Simulation summary

| compound | space group | system | functional | result |
|---|---|---|---|---|
| Mo | Im$\bar{3}$m, No. 229 | P on Mo's site at the ⟨100⟩ edge dislocation, Burgers vector ⟨100⟩, line along ⟨011⟩, glide plane (011), one defect per 8.9 Å of line | DFT-PBEsol | nearest-neighbor distance of P in the bulk 2.68 Å; Löwdin charge of P in the bulk -0.18 e |
| GaSb | F$\bar{4}$3m, No. 216 | P on Sb's site at the Ga core of the 90° Shockley partial, Burgers vector 1/6⟨112⟩, line along ⟨110⟩, glide plane (111), core structure: glide set, with the double-period reconstruction, one defect per 17.3 Å of line | DFT-r2SCAN | P nearest-neighbour distance at the dislocation core (q = 0) 2.38 Å; Löwdin Q(P), core site, charge state 0 -0.05 e; distance from the dislocation core center to the most stable site, q = 0 4.6 Å; ΔV/V (Voronoi) of its most favorable site in the clean core (q = 0) -3.3 % |